Computed values

According to PBEsol on r2SCAN+rVV10 geometries, an anatase cell of 16 TiO2 units with 1 B and 1 Ta occupying Ti positions (most stable arrangement identified, P1 cell fully relaxed at 0 GPa, ideal anatase axis convention with a ≤ b) (remark: not checked against measurements) has a mean Born effective charge Z*aa of B of 2.98 e, an average Born effective charge of B along the b axis of 2.27 e, a mean boron Born dynamical charge along c of 2.88 e, a mean Born effective charge Z*aa of O of -3.03 e, an average Born effective charge of O along the b axis of -3.12 e and a mean oxygen Born dynamical charge along c of -2.74 e.